According to r2SCAN meta-GGA, tetragonal Ca2 Ga12 Pd1 in #123 has a mean Bader charge (Ca) of 1.38 e, a mean Bader charge (Pd) of -0.97 e and a mean Bader charge (Ga) of -0.15 e.

According to r2SCAN+rVV10, monoclinic Ac1 Rb3 Se6 Y2 in #12 has a mean Bader basin volume (Rb) of 28.8 Å³, a mean Bader basin volume (Y) of 15.7 Å³, a mean Bader basin volume (Ac) of 25.6 Å³ and a mean Bader basin volume (Se) of 40.3 Å³.

According to r2SCAN meta-GGA, orthorhombic Ge4 La1 Pd2 Sr1 in #38 has a field gradient Vzz (Sr) of 2.08 ×10²¹ V/m², a field gradient's asymmetry (Sr) of 0.43, a quadrupole coupling size (Sr) of 15.3 MHz, a highest NQR line (Sr) of 2.52 MHz, a field gradient Vzz (La) of 4.53 ×10²¹ V/m² and a field gradient's asymmetry (La) of 0.76.

At the r2SCAN meta-GGA level, LaMg6In6 in Immm shows a shear modulus of 27.0 GPa, a Young's modulus of 68.1 GPa, a Poisson ratio of 0.26, a density of 5.16 g/cm³, a hydrostatic bulk modulus of 46.7 GPa and a universal anisotropy index of 0.36.

According to r2SCAN meta-GGA, tetragonal Mn1 Pt5 Zn2 in #139 has an electrons per atom (filled shells, Mn 3d) of 5.4, a band centre from the Fermi level (filled shells, Mn 3d) of -3.02 eV, an electrons per atom (filled shells, Pt 5d) of 9.2, a band centre from the Fermi level (filled shells, Pt 5d) of -3.29 eV, an electrons per atom (filled shells, Zn 3d) of 10 and a band centre from the Fermi level (filled shells, Zn 3d) of -7.38 eV.

At the r2SCAN+U level, trigonal Cl6 Cs1 Pu1 Sr1 in #163 shows a quadrupole coupling size (Sr) of 13.5 MHz, a highest NQR line (Sr) of 2.23 MHz, a field gradient Vzz (Cl) of 3.26 ×10²¹ V/m², a field gradient's asymmetry (Cl) of 0.76, a quadrupole coupling size (Cl) of 6.44 MHz and a highest NQR line (Cl) of 3.51 MHz.

According to r2SCAN+rVV10, triclinic C13H20O6S in #2 has a field gradient Vzz (S) of -2.83 ×10²¹ V/m², a field gradient's asymmetry (S) of 0.74, a quadrupole coupling size (S) of 4.76 MHz and a highest NQR line (S) of 2.59 MHz.

According to r2SCAN+rVV10, orthorhombic Ba1 Cu1 La1 Se2 Te1 in #63 has a volume of 30.3 Å³ per atom.

At the r2SCAN meta-GGA level, Ca5Ta4O15 in P-3m1 shows an energy of formation of -3.24 eV per atom.

At the r2SCAN meta-GGA level, PdPtZn in Cmcm shows an interband ε2 (3 eV) of 9.4 and an interband ε2 (5 eV) of 5.5.

According to r2SCAN+rVV10, rhombohedral Bi1 Cl6 Na2 Rb1 in #146 has an electron mass (in the ab plane) of 1.2 m_e and an electron mass (along c) of 2.0 m_e.

At the r2SCAN shifted to the HSE06 gap level, Be2ZnH6 in Ibam shows an onset of direct absorption at 1 per μm of 6.27 eV, a computed onset above band gap of 0.28 eV, an onset of direct absorption at 10 per μm of 6.81 eV, a direct absorption at 589 nm of 0.00 per μm and an efficiency of an ideal solar cell 0.5 μm thick by direct absorption of 0.0 %.

At the r2SCAN meta-GGA level, tetragonal Ga2 Pt1 Ru1 in #123 shows a colour CIELAB (L*) of 74, a colour CIELAB (a*) of 4, a colour CIELAB (b*) of 3 and a colour CIELAB (C*) of 5.

According to r2SCAN+rVV10, MnTaTe4 in P-3m1 has a reflectance (450 nm) of 33 %, a reflectance (550 nm) of 42 %, a reflectance (633 nm) of 41 % and a reflectance (650 nm) of 42 %.

At the r2SCAN meta-GGA level, triclinic Ba11 Bi9 O30 in #2 shows a mean Bader charge (Ba) of 1.60 e, a mean Bader charge (Bi) of 2.30 e and a mean Bader charge (O) of -1.27 e.

At the r2SCAN meta-GGA level, Hf2Pt3Ag in P4mm shows an interband ε2 (0.5 eV) of 17, an interband ε2 (0.75 eV) of 11, an interband ε2 (1 eV) of 15, an interband ε2 (1.25 eV) of 18, an interband ε2 (1.5 eV) of 12 and an interband ε2 (2 eV) of 7.2.

At the HSE06 hybrid DFT level, Rb2PO3 in C2/m shows a computed least direct gap of 5.70 eV and a computed band gap with spin-orbit coupling of 5.40 eV.

According to r2SCAN meta-GGA, monoclinic Co1 La1 N3 in #12 has a volume of 15.7 Å³ per atom.

At the r2SCAN meta-GGA level, cubic Ba3 Cu4 Pd4 in #217 shows a quadrupole coupling size (Pd) of 170 MHz, a highest NQR line (Pd) of 51.1 MHz, a field gradient Vzz (Cu) of -5.89 ×10²¹ V/m², a field gradient's asymmetry (Cu) of 0.00, a quadrupole coupling size (Cu) of 31.3 MHz and a highest NQR line (Cu) of 15.7 MHz.

According to r2SCAN+rVV10, orthorhombic In1 N1 Sr2 in #63 has an energy of formation of -0.68 eV per atom.

According to r2SCAN meta-GGA, rhombohedral Al1 Au1 Cu2 Sc4 in #166 has a resistivity times mean free path along worst axis of 19.7 ×10⁻¹⁶ Ω m².

According to r2SCAN meta-GGA, orthorhombic Co2Ge (dicobalt germanide) in #62 has an energy of formation of 0.01 eV per atom.

According to r2SCAN shifted to the HSE06 gap, α-lead orthovanadate in #5 has an onset of direct absorption at 1 per μm of 4.11 eV, a computed onset above band gap of 0.03 eV, an onset of direct absorption at 10 per μm of 4.37 eV, a direct absorption at 589 nm of 0.00 per μm and an efficiency of an ideal solar cell 0.5 μm thick by direct absorption of 0.0 %.

According to r2SCAN+rVV10, rhombohedral K12 O7 Pa1 in #148 has a mean Bader basin volume (K) of 35.5 Å³, a mean Bader basin volume (Pa) of 16.2 Å³ and a mean Bader basin volume (O) of 21.0 Å³.